[r2SCAN+SOC] BaPd2Ga (R-3m), (11-20) surface, 4.4 Å film: workfunction = 3.5 eV
[WC] Rh8Pd (I4/mmm), (100) face, thickness t = 8.0 Å: workfunction = 4.3 eV
[MVS] Sc2Pd2Ge3 (Cmcm), (110) face, thickness t = 7.8 Å: workfunction = 3.5 eV
[DFT (r2SCAN)] Mn3Ir (Pm-3m), (111) face, thickness t = 4.1 Å (remark: doubtful): workfunction = 4.0 eV
[DFT (r2SCAN)] LaAgGa2Al (I-4m2), (100) surface, 6.4 Å film: workfunction = 3.7 eV
[hybrid DFT (HSE06)] CaMgAgGa (F-43m), (110) surface, 4.9 Å film: workfunction = 3.1 eV
[DFT (r2SCAN)] La2CuSi2 (C2/m), (010) face, thickness t = 4.2 Å: workfunction = 2.5 eV
[r2SCAN+rVV10] Zr2Sn (P4/nmm), (100) face, thickness t = 6.1 Å: workfunction = 3.6 eV
[DFT (PBEsol)] Pd5Au4Ag2 (P-1), (100) face, thickness t = 14.3 Å: workfunction = 5.1 eV
[DFT (PBEsol)] Ru2PtAg (R3m), (11-20) face, thickness t = 6.8 Å: workfunction = 4.6 eV
[mBEEF] TaRh2Ni (I4/mmm), (100) face, thickness t = 5.8 Å: workfunction = 4.5 eV
[vdW-DF3-opt1] Ca3Sn (P6_3/m), (10-11) face, thickness t = 12.4 Å: workfunction = 3.3 eV
[TASK] SrIr2Si2 (I4/mmm), (100) surface, 12.3 Å film: workfunction = 3.8 eV
[optB88-vdW] Ti5WGe2Si2 (Cmmm), (010) face, thickness t = 4.4 Å: workfunction = 3.9 eV
[hybrid DFT (HSE06)] MgPdGa (Pnma), (100) face, thickness t = 5.8 Å: workfunction = 3.6 eV
[DFT (PBEsol)] Y3RhGa3Sn2 (P-62m), (10-10) face, thickness t = 12.4 Å: workfunction = 3.4 eV
[r2SCAN+SOC] Ti5ZnSb2 (I4/mcm), (101) face, thickness t = 9.2 Å: workfunction = 3.8 eV
[DFT (r2SCAN)] WNi2, slab cut parallel to the (110) plane, parent-cubic {111} orientation, thickness of about 11 Å, with replacement of the outermost nickel by cobalt (remark: doubtful): workfunction = 5.1 eV
[DFT (r2SCAN)] Ta4AuC2As (P-6m2), (11-20) surface, 8.1 Å film: workfunction = 4.2 eV
[DFT (PBEsol)] Ti7Co6 (R-3m), (10-11) surface, 8.3 Å film: workfunction = 3.9 eV
[DFT (PBEsol)] La4RuIr (Cmmm), (100) face, thickness t = 14.1 Å: workfunction = 2.7 eV
[MS2] Pb3Sn3SeTe5 (P2/m), (110) face, thickness t = 3.9 Å: workfunction = 4.2 eV
[DFT (r2SCAN)] AgIn4 (I4/m), (110) face, thickness t = 14.6 Å (remark: doubtful: the cells may differ in a second way, such as a distortion that only some of them made, so their differences needn't come from the stated change): workfunction = 4.1 eV
[DFT (PBEsol)] Sr6Pt2Pd (P-31m), (11-20) face, thickness t = 11.0 Å: workfunction = 2.5 eV